| crystal | symmetry | theory | remark | net moment [μB per atom] |
|---|---|---|---|---|
| NpO2F2 | R-3m | r²SCAN+rVV10 | the magnetic order is undecided | 0.00 |
| CaNi4P3 | #123 | r²SCAN+rVV10 | - | 0.00 |
| La2SbTe3 | #115 | r²SCAN+rVV10 | - | 0.00 |
| LiInSiO4 | Pnma | DFT (r2SCAN) | - | 0.00 |
| Ti2NbMo2 | #139 | DFT (r2SCAN) | the magnetic order is undecided | 0.17 |
| YTiGe | #139 | r²SCAN+rVV10 | - | 0.61 |
| CaZn5 | #191 | DFT (r2SCAN) | - | 0.00 |
| RbCrF4 | #57 | r²SCAN+U | - | 0.00 |